First-principles data

r²SCAN+rVV10//rev-vdW-DF2 run on Langmuir–Hinshelwood step cyclo[CCCH2CH2CCHCH2CH](a) + O(a) → cyclo[CCCH2CH2CCCH2CH](a) + OH(a) over Ir(100) (remark: the same calculation in rev-vdW-DF2 missed its lab check) finished: transition-state energy relative to the separately adsorbed reactants = 1.28 eV
r2SCAN run on amorphous In-Ga mixed oxide with a molar In-to-Ga ratio of 1:2, O atom (neighbours Ga at 1.83 Å (which has 4 O), Ga at 1.90 Å (3 O), In at 2.11 Å (5 O); 2.42 Å from the defect) at an O vacancy holding one H (charge +1; as H on metal; the missing O was bonded to 1 In and 2 Ga; nearest metals Ga at 1.7 Å, In at 2.2 Å, Ga at 2.4 Å, In at 3.2 Å and Ga at 3.6 Å) (remark: not checked against measurements; a learned potential made the glass; without the cell's charged background, about 0.2 eV higher per unit of positive charge; with the core hole its sign may differ) finished: initial-state O 1s core-level binding energy shift relative to the O average in the defect-free film = 0.82 eV, initial-state O 1s core-level binding energy shift relative to the same atom in the defect-free structure = 0.71 eV
HISS run on vacancy on an O site with F incorporated, near the interface of Al2O3 on GaAs(001) with As termination, 1.8 Å from the upper As-terminated (001) face of GaAs, interface 1, into amorphous Al2O3 (remark: one site in one model; not checked against measurements) finished: fluorine binding energy referenced to the free atom (Fermi energy at the GaAs valence-band maximum, positive if favourable) = 6.15 eV
r2SCAN run on amorphous Ga-Zn mixed oxide with a molar Ga-to-Zn ratio of 1:2, O atom (bonded to 1 Ga and 2 Zn; 2.66 Å from the defect) at interstitial H (charge +1; as a hydroxyl; nearest metals Zn at 2.5 Å, Ga at 2.5 Å, Zn at 2.6 Å, Zn at 2.9 Å and Zn at 3.1 Å) (remark: such values missed their lab check; a learned potential made the glass) finished: ¹⁷O C_Q = 5.36 MHz, asymmetry parameter η of the electric field gradient tensor = 0.42
r²SCAN+rVV10 run on initially adsorbate-free CoSi2(111) with an outermost Si-Co-Si trilayer, bearing 12.8 adsorbed N atoms per nm², reaction N(g) → N(surface), 1.10 nm² surface cell (remark: not checked against measurements; a rebuilt layer, which a real surface needn't reach) finished: average ΔE of reaction over the coverage range from zero to the present coverage = -6.24 eV
r²SCAN ΔSCF on r²SCAN+rVV10 geometries run on bare θ-TaN(0001), ending in Ta, Ru atom (bonded to 3 Ta of the surface) of reacted RuO4 (split into Ru (on Ta) and 4 × O (on Ta)), coverage 1.12 per nm² (remark: its lab check passed, but had no case like this; the surface is metastable, as it has a lower form; its calibration, in a metal, may not carry over; other products may be lower; less sure for a transition metal in a compound) finished: Ru 3d5/2 core-level binding energy relative to E_F (calibrated against one experimental peak) = 279.20 eV
r2SCAN run on dinickel silicide (Ni2Si) (space group No. 62), Re substituting for Ni, lowest-energy inequivalent site, rich limits bounded by the elemental phases or spontaneous vacancy formation, competing compounds not considered (remark: not checked against measurements) finished: solution energy of Re under Ni-rich conditions, relative to bulk Re = 1.01 eV, solution energy of Re under Si-rich conditions, relative to bulk Re = 0.22 eV
DD-PBE0 on HSE06 geometries run on polar orthorhombic hafnium oxide (space group No. 29), Y substituting for Hf next to Y substituting for Hf, charge -1, spin 1/2, about C1 symmetry, nucleus: Y with 8 O at 2.15 to 3.02 Å, part of the defect, 2.38 Å from the atom with the most spin (remark: this charge is never the stable one; the electron may be partly the host's own; the isotropic part lacks core polarization) finished: isotropic part of the ⁸⁹Y hyperfine tensor = 1.19 MHz, axial component b of the ⁸⁹Y hyperfine tensor (where A∥ = a + 2b) = -0.55 MHz